Simulation summary

compound & symmetry & case & theory & result & lab value \\
\hline
Li4PdPt & P6/mmm & - & GGA-PBE & average volume per atom 14 Å3/atom & - \\
TiCuAl2 & P4/mmm & - & linear response in r2SCAN & EPC constant λ 0.19 & - \\
BPSe₄ & I222 & - & rev-vdW-DF2 & total magnetic moment per atom 0.0 Bohr magnetons per atom & - \\
Rb₂AgP & Cmcm & - & r2SCAN+rVV10 & formation enthalpy -0.4 eV/atom & - \\
B2TeO6 & R-3 & - & HSE06 & calculated E_gap 5.2 eV & - \\
NiZr₂N₂ & I4/mmm & - & derived from r2SCAN and from harmonic phonons (PBEsol) & harmonic heat capacity at 298 K by PBEsol, per volume 2.70 MJ/(m³·K) & - \\
ilmenite magnesium titanium trioxide & - & - & r²SCAN & density 3.90 g/cc; energy relative to competing phases -20 meV atom⁻¹; E_coh per atom 6.22 eV/atom & density 4.05 g/cm³ (geikielite, natural mineral, specific gravity) \\
half-Heusler ScPtSb & F4̄3m & - & PET-OMAD & thermal pressure coefficient at 300 K from a machine-learning potential 3.16 MPa/K & - \\
GaAl₃O₆ & Pna2₁ & nonmagnetic calculation & r²SCAN & formation enthalpy -3.0 eV/atom & - \\
Hg₅Sn₂F₁₂ & P1̄ & - & HSE06 & calculated E_gap 2.5 eV & - \\
rubidium germanium tribromide (RbGeBr₃) & R3m & - & r2SCAN+rVV10 & calculated Kane energy at the minimum direct band gap 3.52 eV & - \\
LuMgIn₂ & P4/mmm & - & GGA-PBEsol & average volume per atom 22 Å3/atom & - \\